First-principles data

At the r2SCAN+rVV10 level, Ga(NMe2)3 adsorbed on hydroxylated bixbyite In2O3(111), with 3.4 bridging OH per nm² (associative (non-dissociative) adsorption at 0.56 nm⁻²) (remark: a bond of the surface opens) shows a deformation energy of the surface of 1.49 eV, an adsorbate deformation energy of 1.87 eV, an interaction energy (E_int) of the distorted fragments, adsorbate and surface of -6.36 eV and a nonlocal dispersion contribution to the adsorption energy of -0.82 eV.
At the r2SCAN+rVV10 level, HCOOH adsorbed on amorphous Si3N4 with 4.3 NH2 and 4.3 NH per nm² (coverage 0.86 per nm², intact) (remark: one small patch, and a learned potential made the glass; the surface is metastable, as it has a lower form) shows a deformation energy of the surface of 0.19 eV, an adsorbate deformation energy of 0.42 eV, an interaction energy (E_int) of the distorted fragments, adsorbate and surface of -1.63 eV, a nonlocal dispersion contribution to the adsorption energy of -0.23 eV, a change in vibrational zero-point energy (ZPE) due to adsorption of 0.00 eV and a maximum adsorbate vibrational wavenumber (harmonic approximation) of 2908 cm-1.
At the r2SCAN+rVV10 level, atomic O adsorbed on bare α-quartz SiO2(0001), closed by siloxane bridges (coverage of 0.70 × 10¹⁴ cm⁻²) shows a deformation energy of the surface of 0.00 eV, an interaction energy (E_int) of the distorted fragments, adsorbate and surface of -0.11 eV, a nonlocal dispersion contribution to the adsorption energy of -0.05 eV and a change in vibrational zero-point energy (ZPE) due to adsorption of 0.01 eV.
According to r2SCAN+rVV10, HCl adsorbate on the Ti-terminated face of bare TiN(111) (associative (non-dissociative) adsorption at 1.08 nm⁻²) (remark: the slab's magnetism is unchecked; the slab's magnetism is probably much exaggerated; at best metastable, as a reacted form is lower in r2SCAN+rVV10) has a deformation energy of the surface of 0.02 eV, an adsorbate deformation energy of 0.01 eV, an interaction energy (E_int) of the distorted fragments, adsorbate and surface of -0.44 eV, a nonlocal dispersion contribution to the adsorption energy of -0.15 eV, a change in vibrational zero-point energy (ZPE) due to adsorption of 0.02 eV and a maximum adsorbate vibrational wavenumber (harmonic approximation) of 2646 cm-1.
At the r2SCAN+rVV10 level, SiH2 adsorbed on bare C54-TiSi2(001) (coverage 0.64 per nm², intact) (remark: the thin slab distorts; the surface is metastable, as it has a lower form) shows a deformation energy of the surface of 0.35 eV, an adsorbate deformation energy of 0.14 eV, an interaction energy (E_int) of the distorted fragments, adsorbate and surface of -4.30 eV, a nonlocal dispersion contribution to the adsorption energy of -0.19 eV, a change in vibrational zero-point energy (ZPE) due to adsorption of 0.13 eV and a maximum adsorbate vibrational wavenumber (harmonic approximation) of 2177 cm-1.
At the r2SCAN+rVV10 level, hexafluoroacetylacetone (enol) adsorbed on amorphous HfO2 with 6.7 OH per nm² (associative (non-dissociative) adsorption at 0.84 nm⁻²) (remark: one small patch, and a learned potential made the glass; at best metastable, as a reacted form is lower in r2SCAN+rVV10; a bond of the surface opens) shows a deformation energy of the surface of 3.16 eV, an adsorbate deformation energy of 2.33 eV, an interaction energy (E_int) of the distorted fragments, adsorbate and surface of -6.92 eV and a nonlocal dispersion contribution to the adsorption energy of -0.78 eV.
At the r2SCAN+rVV10 level, HBr/NiAl(110), clean surface (associative (non-dissociative) adsorption at 1.08 nm⁻²) (remark: at best metastable, as a reacted form is lower in r2SCAN+rVV10) shows a deformation energy of the surface of 0.00 eV, an adsorbate deformation energy of 0.04 eV, an interaction energy (E_int) of the distorted fragments, adsorbate and surface of -0.33 eV, a nonlocal dispersion contribution to the adsorption energy of -0.12 eV, a change in vibrational zero-point energy (ZPE) due to adsorption of -0.01 eV and a maximum adsorbate vibrational wavenumber (harmonic approximation) of 1930 cm-1.
According to r2SCAN+rVV10, BuSH adsorbed on bare Cu2O(111) (associative (non-dissociative) adsorption at 0.81 nm⁻²) has a deformation energy of the surface of 0.39 eV, an adsorbate deformation energy of 0.10 eV, an interaction energy (E_int) of the distorted fragments, adsorbate and surface of -2.32 eV and a nonlocal dispersion contribution to the adsorption energy of -0.47 eV.
At the r2SCAN+rVV10 level, Ru(EtCp)2 adsorbed on fluorinated β-Ga2O3(010), with 2.9 terminal F and 8.7 bridging F per nm² (associative (non-dissociative) adsorption at 0.73 nm⁻²) (remark: the surface is metastable, as it has a lower form; a bond of the surface opens) shows a deformation energy of the surface of 3.00 eV, an adsorbate deformation energy of 0.69 eV, an interaction energy (E_int) of the distorted fragments, adsorbate and surface of -5.58 eV and a nonlocal dispersion contribution to the adsorption energy of -0.84 eV.
According to r2SCAN+rVV10, atomic F adsorbed on bare Si(111), with adatoms and rest atoms (2×2) (coverage 0.65 per nm²) (remark: the gap nearly closes, so it's sensitive to the cell and method) has a deformation energy of the surface of 0.42 eV, an interaction energy (E_int) of the distorted fragments, adsorbate and surface of -6.00 eV, a nonlocal dispersion contribution to the adsorption energy of -0.03 eV, a change in vibrational zero-point energy (ZPE) due to adsorption of 0.06 eV and a maximum adsorbate vibrational wavenumber (harmonic approximation) of 826 cm-1.
According to r2SCAN+rVV10, atomic O adsorbed on bare anatase TiO2(101) (coverage 0.86 per nm²) has a deformation energy of the surface of 1.50 eV, an interaction energy (E_int) of the distorted fragments, adsorbate and surface of -3.65 eV, a nonlocal dispersion contribution to the adsorption energy of -0.12 eV, a change in vibrational zero-point energy (ZPE) due to adsorption of 0.09 eV and a maximum adsorbate vibrational wavenumber (harmonic approximation) of 977 cm-1.
At the r2SCAN+rVV10 level, HCl/TaC(100), clean surface (associative (non-dissociative) adsorption at 0.78 nm⁻²) (remark: at best metastable, as a reacted form is lower in r2SCAN+rVV10) shows a deformation energy of the surface of 0.00 eV, an adsorbate deformation energy of 0.04 eV, an interaction energy (E_int) of the distorted fragments, adsorbate and surface of -0.41 eV, a nonlocal dispersion contribution to the adsorption energy of -0.12 eV, a change in vibrational zero-point energy (ZPE) due to adsorption of 0.02 eV and a maximum adsorbate vibrational wavenumber (harmonic approximation) of 2196 cm-1.
At the r2SCAN+rVV10 level, tricarbonyl(1,3-cyclohexadiene)ruthenium adsorbed on bare Co(0001) (associative (non-dissociative) adsorption at 1.19 nm⁻²) shows a deformation energy of the surface of 0.49 eV, an adsorbate deformation energy of 3.03 eV, an interaction energy (E_int) of the distorted fragments, adsorbate and surface of -6.33 eV and a nonlocal dispersion contribution to the adsorption energy of -1.06 eV.
At the r2SCAN+rVV10 level, H₂O on a clean Ge(111) slab with a (2×2) adatom–rest-atom structure (associative (non-dissociative) adsorption at 0.60 nm⁻²) shows a deformation energy of the surface of 0.02 eV, an adsorbate deformation energy of 0.00 eV, an interaction energy (E_int) of the distorted fragments, adsorbate and surface of -0.30 eV, a nonlocal dispersion contribution to the adsorption energy of -0.07 eV, a change in vibrational zero-point energy (ZPE) due to adsorption of 0.05 eV and a maximum adsorbate vibrational wavenumber (harmonic approximation) of 3835 cm-1.
According to r2SCAN+rVV10, TiCl4 adsorbed on GaAs(110), with one OH on each top Ga and one H on each top As (coverage 0.74 per nm², intact) (remark: the surface is metastable, as it has a lower form; at best metastable, as a reacted form is lower in r2SCAN+rVV10) has a deformation energy of the surface of 0.31 eV, an adsorbate deformation energy of 0.74 eV, an interaction energy (E_int) of the distorted fragments, adsorbate and surface of -2.22 eV, a nonlocal dispersion contribution to the adsorption energy of -0.37 eV, a change in vibrational zero-point energy (ZPE) due to adsorption of 0.02 eV and a maximum adsorbate vibrational wavenumber (harmonic approximation) of 438 cm-1.
At the r2SCAN+rVV10 level, SiH(NMe2)3 adsorbed on bare W(110) (coverage 0.88 per nm², intact) (remark: at best metastable, as a reacted form is lower in r2SCAN+rVV10) shows a deformation energy of the surface of 0.41 eV, an adsorbate deformation energy of 3.04 eV, an interaction energy (E_int) of the distorted fragments, adsorbate and surface of -5.73 eV and a nonlocal dispersion contribution to the adsorption energy of -1.18 eV.
According to r2SCAN+rVV10, HCHO(ads) on clean Rh(111) (associative (non-dissociative) adsorption at 1.01 nm⁻²) has a deformation energy of the surface of 0.12 eV, an adsorbate deformation energy of 1.64 eV, an interaction energy (E_int) of the distorted fragments, adsorbate and surface of -3.14 eV, a nonlocal dispersion contribution to the adsorption energy of -0.25 eV, a change in vibrational zero-point energy (ZPE) due to adsorption of 0.08 eV and a maximum adsorbate vibrational wavenumber (harmonic approximation) of 3054 cm-1.
According to r2SCAN+rVV10, TiCl₄(ads) on clean Ru(0001) (associative (non-dissociative) adsorption at 0.99 nm⁻²) has a deformation energy of the surface of 0.21 eV, an adsorbate deformation energy of 3.42 eV, an interaction energy (E_int) of the distorted fragments, adsorbate and surface of -7.16 eV, a nonlocal dispersion contribution to the adsorption energy of -0.84 eV, a change in vibrational zero-point energy (ZPE) due to adsorption of 0.00 eV and a maximum adsorbate vibrational wavenumber (harmonic approximation) of 316 cm-1.
At the r2SCAN+rVV10 level, CHF₃ on pristine freestanding graphene (associative (non-dissociative) adsorption at 0.77 nm⁻²) shows a deformation energy of the surface of 0.00 eV, an adsorbate deformation energy of 0.00 eV, an interaction energy (E_int) of the distorted fragments, adsorbate and surface of -0.22 eV, a nonlocal dispersion contribution to the adsorption energy of -0.13 eV, a change in vibrational zero-point energy (ZPE) due to adsorption of 0.01 eV and a maximum adsorbate vibrational wavenumber (harmonic approximation) of 3098 cm-1.
According to r2SCAN+rVV10, NH3 adsorbed on Cu(100), with half a layer of Cl in fourfold hollows (c(2×2)) (coverage 0.99 per nm², intact) has a deformation energy of the surface of 0.00 eV, an adsorbate deformation energy of 0.00 eV, an interaction energy (E_int) of the distorted fragments, adsorbate and surface of -0.17 eV, a nonlocal dispersion contribution to the adsorption energy of -0.10 eV, a change in vibrational zero-point energy (ZPE) due to adsorption of 0.02 eV and a maximum adsorbate vibrational wavenumber (harmonic approximation) of 3588 cm-1.
At the r2SCAN+rVV10 level, acetic acid adsorbed on bare Ta(110) (coverage 0.81 per nm², intact) (remark: at best metastable, as a reacted form is lower in r2SCAN+rVV10) shows a deformation energy of the surface of 0.22 eV, an adsorbate deformation energy of 3.83 eV, an interaction energy (E_int) of the distorted fragments, adsorbate and surface of -6.82 eV and a nonlocal dispersion contribution to the adsorption energy of -0.42 eV.
At the r2SCAN+rVV10 level, the ZrCl₄ + bare rutile SnO₂(110) system (associative (non-dissociative) adsorption at 0.78 nm⁻²) (remark: partly dissociated, with a bond stretched by over 18%; at best metastable, as a reacted form is lower in r2SCAN+rVV10) shows a deformation energy of the surface of 1.92 eV, an adsorbate deformation energy of 3.68 eV, an interaction energy (E_int) of the distorted fragments, adsorbate and surface of -8.94 eV, a nonlocal dispersion contribution to the adsorption energy of -0.64 eV, a change in vibrational zero-point energy (ZPE) due to adsorption of 0.04 eV and a maximum adsorbate vibrational wavenumber (harmonic approximation) of 392 cm-1.
At the r2SCAN+rVV10 level, AlCl₃ on am-Al₂O₃ with a surface OH concentration of 7.2×10¹⁴ cm⁻² (associative (non-dissociative) adsorption at 0.90 nm⁻²) (remark: one small patch, and a learned potential made the glass; the surface is metastable, as it has a lower form; a bond of the surface opens) shows a deformation energy of the surface of 0.39 eV, an adsorbate deformation energy of 0.56 eV, an interaction energy (E_int) of the distorted fragments, adsorbate and surface of -3.72 eV, a nonlocal dispersion contribution to the adsorption energy of -0.34 eV, a change in vibrational zero-point energy (ZPE) due to adsorption of 0.04 eV and a maximum adsorbate vibrational wavenumber (harmonic approximation) of 725 cm-1.
At the r2SCAN+rVV10 level, HCOOH adsorbed on AlN(0001) with NH₂ on 3/4 of the top Al atoms and NH₃ on the remaining 1/4 (associative (non-dissociative) adsorption at 1.00 nm⁻²) (remark: the slab has an unscreened polarization field; at best metastable, as a reacted form is lower in r2SCAN+rVV10) shows a deformation energy of the surface of 0.16 eV, an adsorbate deformation energy of 0.14 eV, an interaction energy (E_int) of the distorted fragments, adsorbate and surface of -0.94 eV, a nonlocal dispersion contribution to the adsorption energy of -0.16 eV, a change in vibrational zero-point energy (ZPE) due to adsorption of 0.01 eV and a maximum adsorbate vibrational wavenumber (harmonic approximation) of 2990 cm-1.
At the r2SCAN+rVV10 level, SiH3(NMe2) adsorbed on bare InP(110) (associative (non-dissociative) adsorption at 0.68 nm⁻²) shows a deformation energy of the surface of 0.22 eV, an adsorbate deformation energy of 0.33 eV, an interaction energy (E_int) of the distorted fragments, adsorbate and surface of -1.61 eV and a nonlocal dispersion contribution to the adsorption energy of -0.39 eV.
According to r2SCAN+rVV10, C₂H₄/wz-ZnO(101̄0), hydroxylated (terminal OH: 3.0 nm⁻², bridging OH: 3.0 nm⁻², H₂O: 3.0 nm⁻²) (associative (non-dissociative) adsorption at 0.75 nm⁻²) has a deformation energy of the surface of 0.01 eV, an adsorbate deformation energy of 0.00 eV, an interaction energy (E_int) of the distorted fragments, adsorbate and surface of -0.35 eV, a nonlocal dispersion contribution to the adsorption energy of -0.17 eV, a change in vibrational zero-point energy (ZPE) due to adsorption of 0.03 eV and a maximum adsorbate vibrational wavenumber (harmonic approximation) of 3213 cm-1.
According to r2SCAN+rVV10, SiH₂Cl₂ adsorbed on GaN(0001) with NH₂ on 3/4 of the top Ga atoms and NH₃ on the remaining 1/4 (associative (non-dissociative) adsorption at 0.95 nm⁻²) (remark: the slab has an unscreened polarization field) has a deformation energy of the surface of 0.01 eV, an adsorbate deformation energy of 0.00 eV, an interaction energy (E_int) of the distorted fragments, adsorbate and surface of -0.39 eV, a nonlocal dispersion contribution to the adsorption energy of -0.23 eV, a change in vibrational zero-point energy (ZPE) due to adsorption of 0.01 eV and a maximum adsorbate vibrational wavenumber (harmonic approximation) of 2285 cm-1.